crystal & symmetry & functional & remark & calculated bandgap [eV] \\
\hline
Mg2 Tm1 & P4/nmm, #129 & r2SCAN meta-GGA & 4f levels left out & 0.00 \\
rhombohedral YOCl & - & HSE06 hybrid DFT & - & 5.80 \\